Crystal  Symmetry  Theory  Shear modulus (Hill average) [GPa]  Young's modulus (Hill average) [GPa]  Elastic constant C11 [GPa]  Elastic constant C12 [GPa]  Elastic constant C13 [GPa]  Elastic constant C33 [GPa]
tetragonal MnGaAl  P4₂/mmc  SevenNet-l3i5 (machine-learned potential)  53.37  136.3  208.9  24.12  62.15  202.4